Task: estimate the r2SCAN result for a Zn atom (bonded to 4 O; to 5 O without the defect; 2.35 Å from the defect) at an O vacancy (charge +2; the missing O was bonded to 4 In and 1 Zn; nearest metals In at 2.3 Å, In at 2.3 Å, Zn at 2.4 Å, In at 2.4 Å and In at 2.5 Å) in amorphous ternary oxide containing indium and zinc in a mole ratio of 2 to 1 (remark: not checked against measurements; a learned potential made the glass; without the cell's charged background, about 0.2 eV higher per unit of positive charge; with the core hole its sign may differ).
Answer: initial-state contribution to the Zn 1s binding energy shift from the average over Zn atoms in the defect-free film 0.57 eV and initial-state contribution to the Zn 1s binding energy shift, referenced to the same atom with no defect present 0.48 eV

Task: estimate the r2SCAN result for a Zn atom (bonded to 4 O; 3.06 Å from the defect) at an O vacancy (charge +2; the missing O was bonded to 1 In and 3 Zn; nearest metals Zn at 1.9 Å, Zn at 2.1 Å, In at 2.5 Å, Zn at 2.6 Å and Zn at 3.1 Å) in non-crystalline In–Ga–Zn oxide with [In]:[Ga]:[Zn] = 2:1:3 (remark: not checked against measurements; a learned potential made the glass; without the cell's charged background, about 0.2 eV higher per unit of positive charge; with the core hole its sign may differ).
Answer: initial-state contribution to the Zn 1s binding energy shift from the average over Zn atoms in the defect-free film 0.31 eV and initial-state contribution to the Zn 1s binding energy shift, referenced to the same atom with no defect present -0.10 eV

Task: estimate the r2SCAN result for a Zn atom (bonded to 4 O; 3.95 Å from the defect) at interstitial H (charge +1; as a hydroxyl; nearest metals Zn at 2.4 Å, Zn at 2.4 Å, Zn at 2.6 Å, Ga at 2.7 Å and Zn at 2.7 Å) in amorphous ternary oxide containing gallium and zinc in a mole ratio of 1 to 1 (remark: not checked against measurements; a learned potential made the glass; includes a lasting rearrangement of the glass; without the cell's charged background, about 0.2 eV higher per unit of positive charge; with the core hole its sign may differ).
Answer: initial-state contribution to the Zn 1s binding energy shift from the average over Zn atoms in the defect-free film -0.14 eV and initial-state contribution to the Zn 1s binding energy shift, referenced to the same atom with no defect present -0.16 eV

Task: estimate the r2SCAN result for a Zn atom (bonded to 4 O; 3.07 Å from the defect) at an O vacancy with one H 2.5 Å away (charge -1; as H on metal; the missing O was bonded to 1 In and 3 Zn; the metals nearest to the vacant site are In at 1.6 Å, Zn at 1.8 Å, Zn at 1.8 Å, Zn at 2.1 Å and In at 3.4 Å) in amorphous In-Zn oxide (In:Zn = 1:2) (remark: not checked against measurements; a learned potential made the glass; it may ionize in a larger cell; metals trap two of the electrons, and in HSE06 such forms are almost never as stable as charge +1; without the cell's charged background, about 0.2 eV higher per unit of positive charge; with the core hole its sign may differ).
Answer: initial-state contribution to the Zn 1s binding energy shift from the average over Zn atoms in the defect-free film -0.23 eV and initial-state contribution to the Zn 1s binding energy shift, referenced to the same atom with no defect present -0.11 eV

Q: What does r2SCAN give for a Zn atom (bonded to 3 O and 2 H; to 4 O without the defect; 1.70 Å from the defect) at an O vacancy holding two H (charge 0; as two H on metals; the missing O was bonded to 2 Ga and 1 Zn; nearest metals Zn at 1.7 Å, Ga at 2.3 Å, Ga at 2.3 Å, Zn at 3.4 Å and Ga at 3.4 Å) in amorphous ternary oxide containing gallium and zinc in a mole ratio of 1 to 2 (remark: not checked against measurements; a learned potential made the glass; with the core hole its sign may differ)?
A: The initial-state contribution to the Zn 1s binding energy shift from the average over Zn atoms in the defect-free film is 1.19 eV and the initial-state contribution to the Zn 1s binding energy shift, referenced to the same atom with no defect present is 0.83 eV.

Q: What does r2SCAN give for a Zn atom (bonded to 4 O; to 5 O without the defect; 2.53 Å from the defect) at an O vacancy (charge +2; the missing O was bonded to 1 Ga and 3 Zn; nearest metals Zn at 2.3 Å, Zn at 2.5 Å, Zn at 2.6 Å, Ga at 2.8 Å and Zn at 3.2 Å) in non-crystalline In–Ga–Zn oxide with [In]:[Ga]:[Zn] = 1:3:6 (remark: not checked against measurements; a learned potential made the glass; includes a lasting rearrangement of the glass; without the cell's charged background, about 0.2 eV higher per unit of positive charge; with the core hole its sign may differ)?
A: The initial-state contribution to the Zn 1s binding energy shift from the average over Zn atoms in the defect-free film is -0.21 eV and the initial-state contribution to the Zn 1s binding energy shift, referenced to the same atom with no defect present is 0.15 eV.

Task: estimate the r2SCAN result for a Zn atom (bonded to 3 O; to 4 O without the defect; 3.14 Å from the defect) at an O vacancy holding one H (charge -1; as H on metal; the missing O was bonded to 1 Ga and 2 Zn; nearest metals Ga at 1.5 Å, Zn at 1.5 Å, Zn at 1.9 Å, Zn at 3.1 Å and Zn at 3.2 Å) in amorphous ternary oxide containing gallium and zinc in a mole ratio of 1 to 5 (remark: not checked against measurements; a learned potential made the glass; it may ionize in a larger cell; metals trap two of the electrons, and in HSE06 such forms are almost never as stable as charge +1; without the cell's charged background, about 0.2 eV higher per unit of positive charge; with the core hole its sign may differ).
Answer: initial-state contribution to the Zn 1s binding energy shift from the average over Zn atoms in the defect-free film 0.84 eV and initial-state contribution to the Zn 1s binding energy shift, referenced to the same atom with no defect present 0.52 eV

Task: estimate the r2SCAN result for a Zn atom (bonded to 4 O; 3.99 Å from the defect) at interstitial H (charge -1; as a hydroxyl; nearest metals Zn at 2.2 Å, Zn at 2.3 Å, Zn at 2.4 Å, Zn at 2.4 Å and Zn at 2.5 Å) in amorphous ternary oxide containing indium and zinc in a mole ratio of 1 to 5 (remark: not checked against measurements; a learned potential made the glass; metals trap two of the electrons, and in HSE06 such forms are almost never as stable as charge +1; includes a lasting rearrangement of the glass; without the cell's charged background, about 0.2 eV higher per unit of positive charge; with the core hole its sign may differ).
Answer: initial-state contribution to the Zn 1s binding energy shift from the average over Zn atoms in the defect-free film 0.17 eV and initial-state contribution to the Zn 1s binding energy shift, referenced to the same atom with no defect present -0.31 eV

Q: What does r2SCAN give for a Zn atom (bonded to 5 O; 2.50 Å from the defect) at an O vacancy holding two H (charge +2; as one H on metal and a hydroxyl; the missing O was bonded to 2 Ga and 2 Zn; nearest metals Zn at 1.5 Å, Ga at 1.9 Å, Zn at 2.2 Å, Ga at 2.3 Å and Ga at 3.3 Å) in non-crystalline In–Ga–Zn oxide with [In]:[Ga]:[Zn] = 1:3:2 (remark: not checked against measurements; a learned potential made the glass; without the cell's charged background, about 0.2 eV higher per unit of positive charge; with the core hole its sign may differ)?
A: The initial-state contribution to the Zn 1s binding energy shift from the average over Zn atoms in the defect-free film is 0.04 eV and the initial-state contribution to the Zn 1s binding energy shift, referenced to the same atom with no defect present is 0.01 eV.

Task: estimate the r2SCAN result for a Zn atom (bonded to 5 O; 3.36 Å from the defect) at interstitial H (charge +1; as a hydroxyl; nearest metals Ga at 2.4 Å, Zn at 2.5 Å, In at 2.6 Å, In at 2.8 Å and Zn at 3.4 Å) in non-crystalline In–Ga–Zn oxide with [In]:[Ga]:[Zn] = 1:4:1 (remark: not checked against measurements; a learned potential made the glass; without the cell's charged background, about 0.2 eV higher per unit of positive charge; with the core hole its sign may differ).
Answer: initial-state contribution to the Zn 1s binding energy shift from the average over Zn atoms in the defect-free film 0.19 eV and initial-state contribution to the Zn 1s binding energy shift, referenced to the same atom with no defect present 0.15 eV

Task: estimate the r2SCAN result for a Zn atom (bonded to 4 O; 3.72 Å from the defect) at interstitial H (charge -1; as H on metal; nearest metals Zn at 1.6 Å, Zn at 1.9 Å, In at 2.2 Å, Zn at 3.0 Å and Zn at 3.1 Å) in amorphous In-Zn oxide (In:Zn = 1:3) (remark: not checked against measurements; a learned potential made the glass; usually not the lowest form at this charge; without the cell's charged background, about 0.2 eV higher per unit of positive charge; with the core hole its sign may differ).
Answer: initial-state contribution to the Zn 1s binding energy shift from the average over Zn atoms in the defect-free film -0.31 eV and initial-state contribution to the Zn 1s binding energy shift, referenced to the same atom with no defect present -0.39 eV

Q: What does r2SCAN give for a Zn atom (neighbours O at 1.93, 1.96, 1.99 and 2.04 Å; nearest metal Ga at 2.97 Å; 2.04 Å from the defect) at an O vacancy (charge +2; the missing O was bonded to 1 In and 2 Zn; nearest metals Zn at 2.0 Å, In at 2.2 Å, Zn at 2.4 Å, Ga at 2.7 Å and Ga at 2.7 Å) in amorphous InGaZnO4 (remark: not checked against measurements; a learned potential made the glass; without the cell's charged background, about 0.2 eV higher per unit of positive charge; with the core hole its sign may differ)?
A: The initial-state contribution to the Zn 1s binding energy shift from the average over Zn atoms in the defect-free film is -0.01 eV and the initial-state contribution to the Zn 1s binding energy shift, referenced to the same atom with no defect present is 0.40 eV.